Simulation summary

Compound	System	Method	Remark	Shortest bond length between an S atom of the adsorbate and an Re atom of the surface [Å]
adsorbed H$_2$S on bare Re(0001)	coverage 0.95 per nm², intact	RPBE	at best metastable, as a reacted form is lower in r2SCAN+rVV10	2.44